Calculated properties

Calculations on TeSe3O (space group P1, No. 1) with r2SCAN+rVV10 yield a cell volume per atom of 27.2 Å³/atom. Calculations on Sr2MgAg3Zn4 (space group P-4m2, No. 115) with r²SCAN yield an enthalpy of formation of -0.19 eV atom⁻¹. With HSE06, we obtain for C12H14N4O4Zn (space group C2/c, No. 15) a theoretical VBM–CBM gap of 4.68 eV. Calculations on KEuPSe4 (space group Pnma, No. 62) with r2SCAN+rVV10 shifted to the HSE06 gap yield a theoretical offset of the absorption onset above the band gap of 0.08 eV, a threshold energy for direct absorption of 10 per micrometer of 1.82 eV, a direct absorption coefficient at 589 nm of 17 per μm and a maximum theoretical PV efficiency for a 0.5-micrometer-thick absorber (direct absorption only) of 26.0 %.